Q: What does transition-state theory on RPBE//r2SCAN+rVV10 give for the etch step (*N)2(*NH)SiH + H2O(g) → (*N)(*NH)SiH(OH) + *NH (H2O breaking the Si-N back bond (to *N)) on β-Si3N4(0001) with 6.0 Si-H and 6.0 NH per nm² (1.50 nm² cell) (remark: r2SCAN+rVV10 missed its lab check on barriers)?
A: The log10 of the rate of crossing the barrier in s⁻¹ (from the gas at 1 Torr, per free site, 25 °C) is -22.1, the log10 of the rate of crossing the barrier in s⁻¹ (from the gas at 1 Torr, per free site, 250 °C) is -11.9 and the log10 of the rate of crossing the barrier in s⁻¹ (from the gas at 1 Torr, per free site, 600 °C) is -6.3.